zirconium replacing platinum at the PtSi(110)-on-Si0.5Ge0.5(111) interface, sheet concentration of 0.63×10¹⁴ atoms/cm² | r²SCAN (remark: another sort of site lies lower; the Fermi level reaches a band edge; an idealized interface; this method failed its lab check) | shift of the electron barrier (doped less clean) -0.01 eV
Se in place of Si at the interface of NiSi(100) on Si(111), 0.65×10¹⁴ per cm² | r²SCAN (remark: an idealized interface; this method failed its lab check) | shift of the electron barrier (doped less clean) 0.02 eV
Ge in place of Ga at the interface of Pt(001) on GaN(0001), 0.71×10¹⁴ per cm² | r²SCAN (remark: an idealized interface; this method failed its lab check on Si and Ge) | shift of the electron barrier (doped less clean) -0.07 eV
C54-TiSi2(111)//Si(001) interface, Sb on Si site, sheet concentration of 1.12×10¹⁴ atoms/cm² | r²SCAN (remark: an idealized interface; this method failed its lab check) | shift of the electron barrier (doped less clean) 0.00 eV